First-principles data

According to LDA, ordered AlP0.25As0.75 (Cm, #8) (remark: doubtful: it includes the strain energy of another functional's geometry) has a formation energy from the elements of -0.49 eV/atom.

At the LDA level, InMoS8SiY (I-4m2, #119) (remark: doubtful: it includes the strain energy of another functional's geometry) shows a formation energy from the elements of -0.74 eV/atom.

In the lab, ZrSi (orthorhombic) shows a formation enthalpy of -35.4 kcal/mol, or -0.768 eV/atom. According to PBE, ZrSi (Cmcm) (remark: doubtful: it includes the strain energy of another functional's geometry) has a formation energy from the elements of -0.50 eV/atom.

At the PBEsol level, ZrTiMo2Si8 (Pm) shows a formation energy from the elements of -0.46 eV/atom.

At the BLYP level, Ni3Pd3Si2 (Pmmm, #47) shows a formation energy from the elements of -0.22 eV/atom.

At the PBE level, Hg2O6SbSc (Fm-3m, #225) shows a formation energy from the elements of -1.27 eV/atom.

According to PET-OMat-S (machine-learned potential), C2SiTi (P3m1, #156) has a formation energy from the elements of -0.14 eV/atom.

According to PBEsol, ordered Ga0.375Al0.625N (P3m1, #156) (ordered P3m1 structure with 25% unlike-atom pairs) has a formation energy from the elements of -1.18 eV/atom.

According to PBE+U, CoF4Sr (I4/mcm, #140) has a formation energy from the elements of -3.25 eV/atom.

According to r2SCAN, Al3As2N (P3m1, #156) has a formation energy from the elements of -0.56 eV/atom.

According to PBE, AlAsGaN (Pc, #7) has a formation energy from the elements of -0.31 eV/atom.

According to r2SCAN, GeSi7VW3 (Cm, #8) has a formation energy from the elements of -0.28 eV/atom.